Calculated properties

According to r²SCAN+U, CaAg2NiF6 (Pmmn) has an effective electron mass in the b direction of 0.54 m0, a conduction-band effective mass along a of 0.56 m0 and a conduction-band effective mass along c of 0.56 m0.
At the r²SCAN+U level, Np$_{3}$HgK$_{4}$O$_{12}$ (Im$\bar{3}$m, No. 229) shows a K 3p electron count per atom (filled states) of 6.0, a band center ε_3p − E$_{VBM}$ of occupied K states of -12.08 eV, a Hg 5d electron count per atom (filled states) of 9.9, a band center ε_5d − E$_{VBM}$ of occupied Hg states of -5.35 eV, a Np 6d electron count per atom (filled states) of 1.7 and a band center ε_6d − E$_{VBM}$ of occupied Np states of -3.31 eV.
At the r²SCAN+SOC level, GaAcSe$_{2}$ (P2$_{1}$/m, No. 11) shows a hole-band spin splitting of 0.00 meV, a coefficient α of the SOC-induced valence-band spin splitting of 0.00 eV Å, a spin splitting of the conduction band of 0.00 meV and a CB spin-splitting coefficient α of 0.00 eV Å.
At the r²SCAN+rVV10 level, C$_{8}$H$_{11}$Cl$_{3}$CuN$_{4}$O$_{3}$ (P$\bar{1}$, No. 2) shows a magnetic moment per atom of 0.03 μB/atom.
According to r2SCAN, Sc3ZrN4 (Cmmm) has a reflectance at 450 nm of 24 %, a reflectance at 550 nm of 11 %, a reflectance at 633 nm of 2 % and a reflectance at 650 nm of 1 %.
At the r2SCAN level, Nb6MoCr (I4/mmm) shows a width of the energy range where the principal components of Re ε differ in sign of 0.00 eV and an average interband contribution to Im(ε) in the 800–2500 nm range of 46.
At the r2SCAN level, Al$_{2}$GaIr$_{2}$NiTi$_{3}$ (Amm2, No. 38) shows a Ga 4s electron count per atom (filled states) of 1.2, a centroid of the occupied Ga 4s PDOS (E$_{F}$ = 0) of -7.20 eV, a Ga 4p electron count per atom (filled states) of 2.5, a centroid of the occupied Ga 4p PDOS (E$_{F}$ = 0) of -3.43 eV, an Al 3p electron count per atom (filled states) of 2.5 and a centroid of the occupied Al 3p PDOS (E$_{F}$ = 0) of -3.42 eV.
According to r2SCAN, HgAcRbO$_{3}$ (P2$_{1}$/m, No. 11) has an enthalpy of formation of -2.05 eV/atom.
According to HSE06, Pu$_{2}$TlLiS$_{4}$ (Cmcm, No. 63) has a calculated E$_{g}$^dir of 1.95 eV.
At the r2SCAN level, Au$_{5}$Ag$_{4}$Cu (P4/mmm, No. 123) shows an ε$_{2}$ at 3 eV excluding the intraband (Drude) term of 7.4 and an ε$_{2}$ at 5 eV excluding the intraband (Drude) term of 4.6.
At the r2SCAN level, AlInPt$_{2}$ (Pmmm, No. 47) shows a Pt 5d electron count per atom (filled states) of 9.1, a centroid of the occupied Pt 5d PDOS (E$_{F}$ = 0) of -4.11 eV, an In 5s electron count per atom (filled states) of 1.0, a centroid of the occupied In 5s PDOS (E$_{F}$ = 0) of -7.16 eV, an In 5p electron count per atom (filled states) of 2.2 and a centroid of the occupied In 5p PDOS (E$_{F}$ = 0) of -4.68 eV.
At the r²SCAN+U level, Sr3Cr2O6 (I4/mmm) shows a fractional change in magnetic moment per fractional change in volume of 0.11 and a hydrostatic bulk modulus of 125 GPa.
According to HSE06, CoZnMg$_{30}$O$_{32}$ (P4/mmm, No. 123) has a calculated band-gap energy of 4.73 eV.
According to r²SCAN+rVV10, C$_{20}$H$_{12}$FeN$_{8}$Pd (P$\bar{1}$, No. 2) has a hole mass m$_{h}$ at 14° off the b-axis of 2.4 m0 and an effective hole mass along a direction 14° from the a axis of 3.1 m0.
According to r2SCAN, InMgSc$_{3}$ (Cmcm, No. 63) has a Mg-site V$_{zz}$ of -0.56 ×10²¹ V/m², a η$_{Q}$(Mg) of 0.03, an abs(C$_{Q}$) for Mg of 2.69 MHz, a highest zero-field quadrupole resonance frequency of the Mg nuclei of 0.808 MHz, an In-site V$_{zz}$ of 0.95 ×10²¹ V/m² and a η$_{Q}$(In) of 0.14.
At the r2SCAN level, Au$_{4}$CuGe (C2/m, No. 12) shows a DOS(E$_{F}$) of 0.29 per eV per atom.